| Crystal | Space group | Case | Theory | Remark | Result |
|---|---|---|---|---|---|
| monoclinic LiAuI4 | P2_1/c, no. 14 | - | PBE+D3(BJ) | - | hole effective mass m_h* harmonically averaged over directions 0.990 m0 |
| orthorhombic ordered Ba0.25Ca0.25Sr0.5ZrO3 | Imm2, no. 44 | - | BLYP | doubtful | hole effective mass m_h* harmonically averaged over directions 1.782 m0 |
| tetragonal Cs2TiBrCl5 | I4mm, no. 107 | - | optB88-vdW | - | hole effective mass m_h* harmonically averaged over directions 1.236 m0 |
| tetragonal SrPbSi2O6 | P4/mmm, no. 123 | - | PBE | - | hole effective mass m_h* harmonically averaged over directions 0.685 m0 |
| tetragonal ordered MgSn0.5Si0.5N2 | I-4, no. 82 | - | WC | - | hole effective mass m_h* harmonically averaged over directions 1.074 m0 |
| LiGaS2 | I-42d | - | optB88-vdW | - | hole effective mass m_h* harmonically averaged over directions 0.571 m0 |
| orthorhombic ordered Sn0.5Ge0.5S0.5Se0.5 | Pmc2_1, no. 26 | - | PBE | - | hole effective mass m_h* harmonically averaged over directions 0.325 m0 |
| orthorhombic Cs4Ag2SbBi | Amm2, no. 38 | - | LDA | - | hole effective mass m_h* harmonically averaged over directions 1.299 m0 |
| 3R-MoS2 | - | freestanding sheet, layer number N = 1 | LAK | doubtful | hole effective mass m_h* harmonically averaged over directions 2.997 m0 |
| tetragonal Sr2ScVO6 | I4/m, no. 87 | - | LDA | doubtful | hole effective mass m_h* harmonically averaged over directions 1.659 m0 |
| monoclinic CaPbF4 | P2_1/m, no. 11 | - | PBEsol | - | hole effective mass m_h* harmonically averaged over directions 2.678 m0 |
| monoclinic NaAgGeS3 | P2_1, no. 4 | - | rSCAN | - | hole effective mass m_h* harmonically averaged over directions 1.258 m0 |
| Sn4Hf3GeN8 | Pm | - | LDA | - | hole effective mass m_h* harmonically averaged over directions 0.642 m0; alloy formation enthalpy from the Ima2 parent compounds SnGeN2 and SnHfN2 2.655 meV atom⁻¹ |
| Bi3SbSeTe5 | Cm | sheet, 1 layer | PBE+D3(BJ) | doubtful | hole effective mass m_h* harmonically averaged over directions 0.442 m0 |
| rhombohedral AlGaS3 | R3c, no. 161 | - | PBE+D3(BJ) | - | hole effective mass m_h* harmonically averaged over directions 0.619 m0 |
| rhombohedral Sb2Te3 | R-3m, no. 166 | freestanding sheet, 2-layer slab | LDA | - | hole effective mass m_h* harmonically averaged over directions 0.113 m0 |
| HfZrTiGeO8 | I-4 | - | LDA | - | hole effective mass m_h* harmonically averaged over directions 1.868 m0 |
| trigonal HfPt2S6 | P-31m, no. 162 | freestanding sheet, 2-layer slab | SCAN | - | hole effective mass m_h* harmonically averaged over directions 0.999 m0 |
| Zn3SeTe2 | Imm2 | - | PBEsol | - | hole effective mass m_h* harmonically averaged over directions 0.188 m0; G_H 25.22 GPa; Hill Young's modulus E_H 65.60 GPa |
| monoclinic ZrGeSi4N8 | C2/m, no. 12 | - | PBEsol | doubtful | hole effective mass m_h* harmonically averaged over directions 0.646 m0 |
| SnSi3C4 | P-43m | - | PBEsol | - | hole effective mass m_h* harmonically averaged over directions 0.592 m0; G_H 147.7 GPa; Hill Young's modulus E_H 354.2 GPa; ω_max(Γ) of the simulation cell 782.2 cm^-1; alloy formation enthalpy from the F-43m parent compounds SnC and SiC 87.66 meV atom⁻¹; Poisson's ratio (Voigt–Reuss–Hill average) 0.199 |
| monoclinic Li2Ga2S3O | Pc, no. 7 | - | WC | doubtful | hole effective mass m_h* harmonically averaged over directions 1.643 m0 |
| monoclinic Sn3S2Se4 | Cm, no. 8 | - | PBE+D3(BJ) | - | hole effective mass m_h* harmonically averaged over directions 0.608 m0 |
| monoclinic ordered BiSbS1.5Te0.5Se | Pm, no. 6 | - | PBE+D3(BJ) | doubtful | hole effective mass m_h* harmonically averaged over directions 0.470 m0 |